Computed values

YSc3Te8 in C2 / r2SCAN meta-GGA / mean distance from Sc to its 8 nearest neighbours: 3.091 Å / mean distance from Y to its 8 nearest neighbours: 3.159 Å